DFT results

| compound | symmetry | case | method | remark | surface formation energy [J m-2] |
|---|---|---|---|---|---|
| Cs5AuBr4 | I4/mmm | (110) surface, 14.4 Å film | r2SCAN+SOC | doubtful: it includes the strain energy of another functional's geometry | 0.10 |
| C2CrNb2W (110) | P4mm, no. 99 | film thickness 6.7 Å | HSE | doubtful: it includes the strain energy of another functional's geometry | 2.34 |
| (110) La$_{5}$As$_{4}$S surface | I4/mmm | t$_{film}$ = 9.1 Å | r²SCAN | - | 0.64 |
| NbMn4P2 | P42/mnm | (001) surface, 7.2 Å film | PET-OMat-S (machine-learned potential) | - | 2.38 |
| NaCuBrI | P3m1 | (11-20) surface, 8.7 Å film | AM05 | - | 0.11 |
| (010) TlI$_{3}$ surface | Pnma | t$_{film}$ = 15.5 Å | SevenNet-l3i5 (machine-learned potential) | - | 0.02 |
| Sr2GaSbP | P21/m | (010) surface, 6.6 Å film | LDA | doubtful: it includes the strain energy of another functional's geometry | 0.76 |
| (110) Cs$_{2}$TaBr$_{2}$I$_{4}$ surface | C2/m | t$_{film}$ = 19.3 Å | GGA-PBEsol | - | 0.07 |
| VNi2Ga | I4/mmm | (100) surface, 7.8 Å film | HSE | doubtful: it includes the strain energy of another functional's geometry | 2.14 |
| (110) Mg$_{4}$Pt$_{5}$Al surface | P4/mmm | t$_{film}$ = 8.3 Å | r²SCAN | - | 1.57 |
| (001) Hf$_{2}$CN surface | I4$_{1}$/amd | t$_{film}$ = 9.1 Å | rev-vdW-DF2 | doubtful: it includes the strain energy of another functional's geometry | 1.97 |
| MgLaY | I4mm | (100) surface, 7.5 Å film | HSEsol | doubtful: it includes the strain energy of another functional's geometry | 0.91 |